Simulation summary

According to HSE, the (11-20) face of SnInBr3 (space group R3c) (15.9 Å thick layer) has an electron affinity of 3.32 eV.
According to DFT-LDA, ordered GaTe0.5Se0.5 (space group C2/m) has a hole mass (harmonic mean over directions) of 0.201 m_e.
At the r²SCAN level, Si_As (site 2 of 6) in In7PAs6 (space group P1) (1-in-12 replacement) shows a lattice constant a of 4.262 Å, a lattice constant b of 7.447 Å, a lattice constant c of 12.97 Å, a mean distance from the doped site to its 4 nearest neighbours of 2.580 Å and a change in volume per atom of -0.211 %.
According to HISS, the (110) face of CaSr2BN3 (space group P4/mmm) (5.2 Å thick layer) has an ionization potential of 3.43 eV.